First-principles data

HISS run on Si dangling bond (backed by two Si and one Ge) with B in place of the Si near the interface of SiO2 on Si0.5Ge0.5(001) strained to Si, Si0.5Ge0.5 side of interface 2, d = 0.8 Å (remark: one site in one model; the same calculation in HSE06 missed its lab check) finished: energy of the 0/-1 transition level relative to the valence-band edge of Si0.5Ge0.5 = 0.65 eV